Computed values

AgInBi [R3m, No. 160]; rMGGAC (remark: doubtful); mean Fermi velocity: 10.89 10⁵ m/s
Ag2CuIn [P3m1]; LDA; mean Fermi velocity: 10.62 10⁵ m/s
hcp Hf [P63/mmc, No. 194]; LDA (remark: doubtful); mean Fermi velocity: 3.364 10⁵ m/s
Ti3Sn [Pm-3m], +1.6% biaxial strain in the (001) plane, other dimensions held; PBEsol; mean Fermi velocity: 1.825 10⁵ m/s; energy relative to the unstrained cell: 6.860 meV/atom; mean in-plane stress, positive in tension: 3.776 GPa
AgBi2Sb [Pmmm]; r2SCAN (remark: doubtful); mean Fermi velocity: 7.941 10⁵ m/s
Rh2CuAl [P2/m, No. 10], on the lattice of Ni2CuAl; LDA (remark: doubtful); mean Fermi velocity: 4.836 10⁵ m/s
Cu3Ag [I4/mmm, No. 139], on the lattice of Cu3In; HISS (remark: doubtful); mean Fermi velocity: 13.74 10⁵ m/s
CsCl-type YSb [Pm-3m]; AM05+SOC (remark: doubtful); mean Fermi velocity: 3.094 10⁵ m/s
NbAu2 [P6/mmm, No. 191], -4.5% biaxial strain in the (11-20) plane, other dimensions held; HSE06 (remark: doubtful); mean Fermi velocity: 9.356 10⁵ m/s
TiSe [P63/mmc]; PBEsol (remark: doubtful); mean Fermi velocity: 2.528 10⁵ m/s
AgAuNiSn [P3m1, No. 156], at 10 GPa; HSEsol (remark: doubtful); mean Fermi velocity: 5.713 10⁵ m/s
AuAgIn2 [P3m1, No. 156], at 2 GPa; PBEsol (remark: doubtful); mean Fermi velocity: 9.619 10⁵ m/s
RbPrSe2 [R-3m, No. 166], at 0.5 GPa; r2SCAN; mean Fermi velocity: 0.523 10⁵ m/s; spin polarisation near the Fermi level: 100 %; largest spin moment on one atom: 1.879 μB
LuCo [Cmcm, No. 63]; LDA; mean Fermi velocity: 1.765 10⁵ m/s
Ba2IrAu [R3m, No. 160]; LDA; mean Fermi velocity: 2.301 10⁵ m/s
AuNiIn2 [P3m1]; PBEsol (remark: doubtful); mean Fermi velocity: 5.436 10⁵ m/s